Calculated properties

At the binary-encounter-Bethe (BEB) theory on Hartree-Fock orbitals with an ωB97M-V threshold level, gaseous Sn(acac) (name: (acetylacetonato)tin) (remark: this method missed its lab check) shows a peak total electron-impact ionization cross section of 17.8 Å².
According to binary-encounter-Bethe (BEB) theory on G0W0 levels//ωB97X-D3(BJ), gaseous [MgBr2]2 (name: magnesium dibromide dimer) (remark: this method missed its lab check) has a peak total electron-impact ionization cross section of 21.3 Å².